Al$_{2}$GaPAs$_{2}$ in P3m1, No. 156, at 1 GPa by HLE17 => computed band gap E$_{g}$ 1.79 eV
In$_{2}$ScYN$_{4}$ in P4/mmm, No. 123, +2.4% biaxial strain in the (001) plane by revM11 (remark: doubtful) => computed E$_{g}$^dir 5.816 eV
K$_{5}$RbP$_{2}$ in P3m1, No. 156, -1.5% biaxial strain in the (0001) plane by DFT-HSE06 => computed E$_{g}$^dir 0.894 eV, elastic strain energy 2.007 meV atom⁻¹, average in-plane normal stress (+ tensile, − compressive) -0.612 GPa
Al$_{5}$Co in I4/mcm, No. 140 by PBEsol+DMFT => maximum PM-phase persistent d-shell moment 0.026 μ_B, largest unscreened (instantaneous) d-shell local moment 1.321 μ_B, quasiparticle mass enhancement 1.062
Mg$_{5}$S$_{2}$Te$_{3}$ in I-4m2, No. 119, +3.6% shear strain between [110] and [001] by DFT-PBEsol => softest optical mode frequency at q = 0 (negative if unstable) 39.08 1/cm, average high-frequency dielectric constant 5.270, isotropically averaged refractive index n(λ → ∞) 2.296
Cu2FeSiSe4 in Fmm2 by DFT-r2SCAN (remark: doubtful: it includes the strain energy of another functional's geometry) => heat of formation -0.37 eV atom⁻¹
AgRbCsSb in Ama2, No. 40, -1.5% biaxial strain in the (001) plane by evGW@r²SCAN => computed band gap E$_{g}$ 2.36 eV
Pd2In3 in P-3m1 by HSE03 => computed band gap E$_{g}$ 0.00 eV